With BEEF-vdW on rev-vdW-DF2 geometries, we obtain for an ordered monolayer of the amine C6H7N (R-NH2 → RNH2*, R = phenyl) on bare θ-TaN(0001), ending in Ta (4.48 molecules per nm², 2 per cell) (remark: not checked against measurements) a bare-surface work function Φ0 of 5.25 eV.
Calculations on Al-precovered Ru(10-15) (5.9 Al per nm²) with adsorbed Al(CH3)3 (supercell area of 1.35 nm²) with rev-vdW-DF2 (remark: an adsorbed state may be short-lived; it may split as it lands) yield a shortest adsorbate-to-substrate Al–Ru bond distance of 2.48 Å, a minimum Al(ads)-Al(surf) bond distance of 2.88 Å, a shortest adsorbate-to-substrate C–Al bond distance of 2.08 Å and a length of the longest Al-C bond within the adsorbed species of 2.54 Å.
Calculations on the reaction Cu(P(CH3)3)(Cp)* → Cu(P(CH3)3)* + (Cp)* on Al/Cu-terminated θ-CuAl2(101) with RPBE//rev-vdW-DF2 (remark: the saddle has no imaginary mode on a rigid slab) yield a TS energy vs. gas-phase reactant of -0.22 eV.
Calculations on the Si_{Y}-N_{O} complex in cubic Y2O3 in Ia-3 (charge +3, spin 1/2, on the Y site with 6 O at a mean 2.28 Å, about C1 symmetry, nucleus: Y with 6 O at 2.18 to 2.47 Å, 3.37 Å from the atom with the most spin) with hybrid DFT (HSE06) yield a net unpaired spin inside the atomic Voronoi polyhedron of 0.006 electrons, a PAW-sphere s spin population of the atom of 0.001 electrons, a p contribution to the site's PAW-sphere spin magnetisation of 0.004 electrons, a d-orbital spin population in the atom's PAW sphere of 0.005 electrons and a f-electron spin density integrated over the atomic PAW sphere of 0.001 electrons.
With DFT (PBEsol), we obtain for amorphous Ti36W24N40 (a-Ti36W24N40) (amorphized by a melt-quench cycle) (remark: its elements have begun to separate, so it may depend on the cell's size; a learned potential made the glass) a ρ of 9.40 g/cm^3.
With r2SCAN+rVV10, we obtain for Mo at the coincidence interface of Rh(111) with two sheets of graphene (substituting on the most open Rh site, one solute atom per 0.81 nm², matched at 13:16 surface cells, rotated by 13.9°, graphene strained by -1.6% and -1.6%) (remark: not checked against measurements; an idealized interface, with no sites tried inside the graphene) an impurity segregation energy with respect to the substitutional position in bulk Rh (negative = attractive) of 0.50 eV.
With DFT (PBEsol), we obtain for Ta GB diffusion in fcc Rh (along the Σ3(111)[1-10] STGB) (remark: the same calculation in r2SCAN missed its lab check) a segregation energy from the Rh lattice interior, most stable bulk site as reference (negative = stable segregation) of -0.08 eV.
With DFT (PBEsol), we obtain for the band of the antisymmetric C-H stretch of CH3 bonded to N (the highest in wavenumber of 3 such; one mode per cell) at the reacting site after the step Hf(NMe2)4 → Hf(NMe2)3* + NMe2* on clean AlN(10-10) slab (0.9 nm² surface cell) (remark: the product may have lower forms) a harmonic frequency of 2995 1/cm.